{"formula": "the gas-phase dissociation Ru(allyl)Br(CO)3 → Ru(allyl)Br(CO)2 + CO", "xc": "B2GP-PLYP-D3(BJ)//ωB97X-D3(BJ)", "remark": "not checked against measurements", "BDE at 0 K [eV]": 1.64}
{"formula": "the gas-phase dissociation WH2Cl3 → WHCl3 + H", "xc": "CCSD(T)//ωB97X-D3(BJ)", "remark": "not checked against measurements; a structure keeps a stray imaginary mode", "BDE at 0 K [eV]": 2.20}
{"formula": "gas-phase dissociation SnH2(NMe3) → SnH2 + NMe3", "xc": "PBE0-D3(BJ)//ωB97X-D3(BJ)", "remark": "not checked against measurements", "BDE at 0 K [eV]": 1.04}
{"formula": "the gas-phase dissociation GaOBr → GaBr + O", "xc": "CCSD(T)//ωB97X-D3(BJ)", "remark": "not checked against measurements", "BDE at 0 K [eV]": 3.22}
{"formula": "the gas-phase dissociation RuMe4 → RuMe3 + CH3", "xc": "B2GP-PLYP-D3(BJ)//ωB97X-D3(BJ)", "remark": "not checked against measurements", "BDE at 0 K [eV]": 2.71}
{"formula": "gas-phase dissociation MoO2Cl2(py) → MoO2Cl2 + pyridine", "case": "py: pyridine", "xc": "PBE0-D3(BJ)//ωB97X-D3(BJ)", "remark": "not checked against measurements", "BDE at 0 K [eV]": 0.79}
{"formula": "gas-phase AlCl(PH3) fragmenting into Al(PH3) and atomic chlorine", "xc": "B2GP-PLYP-D3(BJ)//ωB97X-D3(BJ)", "remark": "not checked against measurements", "BDE at 0 K [eV]": 4.97}
{"formula": "gas-phase SeO2F fragmenting into SeOF and atomic oxygen", "xc": "PBE0-D3(BJ)//ωB97X-D3(BJ)", "remark": "not checked against measurements", "BDE at 0 K [eV]": 2.46}
{"formula": "the gas-phase dissociation SiF2(NiPr2) → SiF2 + NiPr2", "xc": "B2GP-PLYP-D3(BJ)//ωB97X-D3(BJ)", "remark": "not checked against measurements", "BDE at 0 K [eV]": 2.06}
{"formula": "gas-phase H3PO4 fragmenting into HOPO2OH and atomic hydrogen", "case": "parent molecule: phosphoric acid", "xc": "ωB97M-V//ωB97X-D3(BJ)", "remark": "not checked against measurements", "BDE at 0 K [eV]": 4.83}
{"formula": "gas-phase AuBr3 fragmenting into AuBr2 and atomic bromine", "xc": "ωB97M-V//ωB97X-D3(BJ)", "remark": "not checked against measurements; includes a large, rough spin-orbit shift", "BDE at 0 K [eV]": 0.84}
{"formula": "gas-phase AlCl(PH3) fragmentation yielding AlCl and PH3", "xc": "r2SCAN-D4//ωB97X-D3(BJ)", "remark": "not checked against measurements", "BDE at 0 K [eV]": 0.13}
{"formula": "the gas-phase dissociation GaHFCl → GaHCl + F", "xc": "r2SCAN-D4//ωB97X-D3(BJ)", "remark": "not checked against measurements", "BDE at 0 K [eV]": 5.37}
{"formula": "gas-phase dissociation WCpH → WH + Cp", "xc": "ωB97M-V//ωB97X-D3(BJ)", "remark": "not checked against measurements", "BDE at 0 K [eV]": 4.13}
{"formula": "gas-phase HfOI2 fragmenting into HfI2 and atomic oxygen", "xc": "B2GP-PLYP-D3(BJ)//ωB97X-D3(BJ)", "remark": "not checked against measurements", "BDE at 0 K [eV]": 7.57}
{"formula": "gas-phase InH2Cl fragmenting into InH2 and atomic chlorine", "xc": "r2SCAN-D4//ωB97X-D3(BJ)", "remark": "not checked against measurements", "BDE at 0 K [eV]": 4.17}
{"formula": "gas-phase W(CO)(N2) fragmentation yielding W(CO) and N2", "xc": "r2SCAN-D4//ωB97X-D3(BJ)", "remark": "not checked against measurements; a ground state's spin is unsure", "BDE at 0 K [eV]": 1.16}
{"formula": "gas-phase WO2I fragmenting into WOI and atomic oxygen", "xc": "CCSD(T)//ωB97X-D3(BJ)", "remark": "not checked against measurements; some of this molecule's thresholds have a large triples correction", "BDE at 0 K [eV]": 7.12}
{"formula": "the gas-phase dissociation GaMe2 → GaMe + CH3", "xc": "CCSD(T)//ωB97X-D3(BJ)", "remark": "not checked against measurements", "BDE at 0 K [eV]": 1.35}
{"formula": "gas-phase dissociation GeCl2(SMe2) → GeCl(SMe2) + Cl", "xc": "r2SCAN-D4//ωB97X-D3(BJ)", "remark": "not checked against measurements", "BDE at 0 K [eV]": 4.00}
{"formula": "the gas-phase dissociation WCl2(NH2) → WCl(NH2) + Cl", "xc": "CCSD(T)//ωB97X-D3(BJ)", "remark": "not checked against measurements; a ground state's spin is unsure", "BDE at 0 K [eV]": 4.54}
{"formula": "the gas-phase dissociation TiCpMe3 → TiMe3 + Cp", "xc": "ωB97M-V//ωB97X-D3(BJ)", "remark": "not checked against measurements", "BDE at 0 K [eV]": 3.66}
{"formula": "gas-phase dissociation PHMe → PMe + H", "xc": "ωB97M-V//ωB97X-D3(BJ)", "remark": "not checked against measurements", "BDE at 0 K [eV]": 3.23}
{"formula": "the gas-phase dissociation Ga(EtCp)Me2 → Ga(EtCp)Me + CH3", "xc": "B2GP-PLYP-D3(BJ)//ωB97X-D3(BJ)", "remark": "not checked against measurements", "BDE at 0 K [eV]": 3.11}
{"formula": "the gas-phase dissociation Si(OH)(OtBu) → Si(OH) + OtBu", "xc": "PBE0-D3(BJ)//ωB97X-D3(BJ)", "remark": "not checked against measurements", "BDE at 0 K [eV]": 4.63}
{"formula": "gas-phase HfH2F2 fragmenting into HfHF2 and atomic hydrogen", "xc": "CCSD(T)//ωB97X-D3(BJ)", "remark": "not checked against measurements", "BDE at 0 K [eV]": 3.43}
{"formula": "gas-phase FeI2(CO) fragmenting into FeI(CO) and atomic iodine", "xc": "r2SCAN-D4//ωB97X-D3(BJ)", "remark": "not checked against measurements", "BDE at 0 K [eV]": 2.10}
{"formula": "gas-phase MoCl2 fragmenting into MoCl and atomic chlorine", "xc": "CCSD(T)//ωB97X-D3(BJ)", "remark": "not checked against measurements", "BDE at 0 K [eV]": 3.92}
{"formula": "gas-phase dissociation V(NMe2)3 → V(NMe2)2 + NMe2", "xc": "B2GP-PLYP-D3(BJ)//ωB97X-D3(BJ)", "remark": "not checked against measurements", "BDE at 0 K [eV]": 3.19}
{"formula": "gas-phase SnH3(NH2) fragmenting into SnH2(NH2) and atomic hydrogen", "xc": "CCSD(T)//ωB97X-D3(BJ)", "remark": "not checked against measurements", "BDE at 0 K [eV]": 3.12}
{"formula": "gas-phase IrH2Cl fragmenting into IrHCl and atomic hydrogen", "xc": "ωB97M-V//ωB97X-D3(BJ)", "remark": "not checked against measurements", "BDE at 0 K [eV]": 3.03}
{"formula": "gas-phase dissociation AsHEt → AsEt + H", "xc": "CCSD(T)//ωB97X-D3(BJ)", "remark": "not checked against measurements", "BDE at 0 K [eV]": 2.88}